First-principles data

MnCo5Ga6 (Immm)
functional: r²SCAN
ρ: 8.82 g cm⁻³
energy above the lowest-energy combination of other phases: 42 meV atom⁻¹
cohesive energy (E_coh): 3.83 eV per atom
DOS at E_F: 0.31 per eV per atom

Ti2TaO2N (Amm2, No. 38)
functional: the RPA on formation and cohesion (on r2SCAN's orbitals)
cohesive energy E_coh from ACFDT-RPA: 6.69 eV per atom

Hf2Zr7N10 (R-3m, No. 166)
functional: r²SCAN
atomic volume: 12.2 Å^3/atom

GaSeI (Pca21, No. 29), (010) face
functional: r2SCAN+rVV10
γ_surf: 0.11 J m⁻²

KTi2W2N5 (R-3m, No. 166)
functional: r²SCAN
total magnetic moment per atom: 0.00 Bohr magnetons per atom

Ba2Zr6N9 (P-31m, No. 162)
functional: PBEsol
bulk modulus K: 158 GPa

ScTi4N4 (C2/c, No. 15)
functional: r²SCAN
shear modulus μ: 147 GPa
Young's modulus: 360 GPa

Y2PtGeH (Amm2, No. 38)
functional: r²SCAN
ρ: 8.13 g cm⁻³
cohesive energy (E_coh): 4.97 eV per atom
DOS at E_F: 0.579 per eV per atom

Cd2NbSbO7 (Imma, No. 74)
functional: r²SCAN
remark: no self-trapped carrier was found
stabilization energy due to electron self-trapping: 0.00 eV

Pd2ThSe2 (P-3m1, No. 164)
functional: HSE06
calculated band gap E_g: 0.64 eV

CsNbSe2 (P63/mmc, No. 194)
functional: r2SCAN+rVV10
bulk modulus K: 64 GPa

Sr2RhH6 (Fm-3m, No. 225), (331) face
functional: r²SCAN
work function φ: 2.23 eV

Fe3Co4Al (P4/mmm, No. 123)
functional: r²SCAN
shear modulus μ: 122 GPa
Young's modulus: 305 GPa

CdZrO3 (Pnma)
functional: a fit to the RPA's screening (on r2SCAN's bands)
range-separation parameter of the model dielectric function: 1.43 Å⁻¹

Ho3Er2Se6 (C2/m), (131) surface
functional: r2SCAN+rVV10
γ_surf: 0.72 J m⁻²

Na6Ag4Mg5Si5O20 (Pc), ion: Mn2+
functional: r2SCAN+U, scaled to measurement
E_em(Mn²⁺) from r²SCAN+U: 2.46 eV

Rb31BaAcTi7O32 (P1, No. 1)
functional: r2SCANh
atomic volume: 21.8 Å^3/atom

Hf5Te3 (P63/mcm)
functional: r²SCAN
total magnetic moment per atom: 0.00 Bohr magnetons per atom

Nb2Ni5Cu (Pmm2, No. 25)
functional: r²SCAN
heat of formation: -0.23 eV per atom

InSb31O48 (P1, No. 1)
functional: r2SCANh
ρ: 5.66 g cm⁻³

CsAgHfTe3 (Cmcm, No. 63)
functional: HSE06
calculated direct band gap: 0.36 eV
calculated E_g^SOC: 0.18 eV

Sc4Hf3O12 (R3, No. 146)
functional: evGW0 from r2SCAN
minimum vertical QP gap in eigenvalue-only self-consistent GW with fixed W (evGW0): 7.13 eV

HfCoH2 (Pnma, No. 62)
functional: r²SCAN
atomic volume: 9.2 Å^3/atom

Ni9Be2Ge4 (I-42m)
functional: r²SCAN
bulk modulus K: 184 GPa

V16N17 (P-6m2, No. 187)
functional: r²SCAN
heat of formation: -1.25 eV per atom

CaFe6Al6 (Immm, No. 71)
functional: r²SCAN
heat of formation: -0.24 eV per atom

PdPtBi2 (P-3m1, No. 164)
functional: r²SCAN
total magnetic moment per atom: 0.00 Bohr magnetons per atom

antiperovskite Na3OCl, H in an interstitial position (H_i)
functional: the study of a defect in DD-RSH-CAM (in r2SCAN's lattice)
depth of the hydrogen interstitial donor level below the conduction band edge, from DD-RSH-CAM: 0.92 eV
DD-RSH-CAM acceptor ionisation energy of the defect, measured from the valence band edge: 5.06 eV
distance of the deepest charge transition level from the closer band edge, calculated with DD-RSH-CAM: 0.92 eV
DD-RSH-CAM defect formation energy of the +1 hydrogen interstitial at the valence band edge (relative to gaseous H2): -3.84 eV

Hf2Ge (I4/mcm, No. 140)
functional: r²SCAN
shear modulus μ: 102 GPa
Young's modulus: 247 GPa

MoFe42Si13As2 (I4mm)
functional: r²SCAN
ρ: 7.33 g cm⁻³
energy above the lowest-energy combination of other phases: 35 meV atom⁻¹
cohesive energy (E_coh): 4.80 eV per atom
DOS at E_F: 0.61 per eV per atom

Cd27Be6Ga2S35 (P1, No. 1), (110) face
functional: r²SCAN
γ_surf: 0.53 J m⁻²

Zr2Ni3Si (P63/mmc, No. 194)
functional: r²SCAN
root-mean-square band velocity at E_F: 2.13 10⁵ m/s
ħω_p,a: 2.69 eV
ω_p,b: 2.69 eV
plasma frequency ω_p along c: 2.45 eV